Calculated properties

r2SCAN+SOC run on Fr2Cs3NaH6 in Cm finished: reciprocal of the direction-averaged inverse hole effective mass = 1.100 m_e
SCAN run on orthorhombic SrMgC4 in Cmmm finished: reciprocal of the direction-averaged inverse hole effective mass = 1.358 m_e
r2SCAN+rVV10 run on rhombohedral MgZn4S4Te in R3m finished: reciprocal of the direction-averaged inverse hole effective mass = 0.326 m_e
HSE06 run on Na2LaBiTe2S2 in P2/m (remark: doubtful) finished: reciprocal of the direction-averaged inverse hole effective mass = 0.492 m_e
MGGAC run on orthorhombic Sr2HfS4 in Pbam finished: reciprocal of the direction-averaged inverse hole effective mass = 0.707 m_e
HLE17 run on K2ThPbSeS3 in Pm finished: reciprocal of the direction-averaged inverse hole effective mass = 0.947 m_e
TASK run on Cd4HgS4Te in Imm2 (remark: doubtful) finished: reciprocal of the direction-averaged inverse hole effective mass = 0.622 m_e
r2SCAN+rVV10 run on tetragonal MgLuNO in P4/mmm finished: reciprocal of the direction-averaged inverse hole effective mass = 0.298 m_e